{"formula": "monoclinic zirconium oxide", "case": "B_O, 4e Wyckoff site, 3 Zr + 1 O neighbours, mean distance 2.21 Å, chemical potentials set to the elemental phases", "xc": "HSE06", "remark": "not checked against measurements", "E_f(q = +3, EF = E_VBM) [eV]": -3.28, "E_f(q = +1, EF = E_VBM) [eV]": 4.12, "E_f(q = -1, EF = E_VBM) [eV]": 13.12, "E_f(q = -3, EF = E_VBM) [eV]": 22.56}
{"formula": "In4AsP3", "sg": "P-43m", "case": "N on P's site, an ordered alloy, in the growth that favours it most, with chemical potentials relative to the elements of -1.03 eV for N and -0.7 eV for P", "xc": "r²SCAN+rVV10 with HSE06 band edges", "remark": "not checked against measurements", "E_f(q = 0, EF = E_VBM) [eV]": 1.67, "formation energy with the Fermi level at midgap [eV]": 1.67}
{"formula": "α-SnO", "sg": "P4/nmm", "case": "Gd on Sn's site, in the growth that favours it most, with chemical potentials relative to the elements of -5.67 eV for Gd and 0 eV for Sn", "xc": "r²SCAN+rVV10 with HSE06 band edges + a hydrogenic model with r²SCAN's band mass", "remark": "an unsure finite-size correction; the guest's 4f shell is frozen; not checked against measurements", "E_f(q = 0, EF = E_VBM) [eV]": 2.01}
{"formula": "lead zirconate titanate 50/50", "sg": "R3m", "case": "Hf_Ti, under the most favourable growth conditions for the dopant, Δμ_Hf = -9.21 eV and Δμ_Ti = -8.05 eV relative to the elemental phases", "xc": "r²SCAN with HSE06 band edges", "remark": "not checked against measurements", "E_f(q = +2, EF = E_VBM) [eV]": 0.51, "E_f(q = +1, EF = E_VBM) [eV]": -0.15, "E_f(q = 0, EF = E_VBM) [eV]": 0.06, "formation energy with the Fermi level at midgap [eV]": 0.06}